DFT results

PaCo3P [I4mm]
functional: r²SCAN
nearest neighbours (Co–P): 2.19 Å
nearest neighbours (Pa–Co): 2.77 Å

SrCaPI [R3m]
functional: r2SCAN+rVV10
nearest neighbours (Ca–P): 2.87 Å
nearest neighbours (Sr–P): 2.99 Å
nearest neighbours (Ca–I): 3.40 Å

LiMgCrF6 [P-31c]
functional: r2SCAN+U
nearest neighbours (Cr–F): 1.91 Å
nearest neighbours (Li–F): 1.99 Å
nearest neighbours (Mg–F): 2.01 Å

Ba2CaIr3O12 [C2/m]
functional: r²SCAN
nearest neighbours (Ir–O): 1.85 Å
nearest neighbours (Ca–O): 2.33 Å
nearest neighbours (Ba–O): 2.64 Å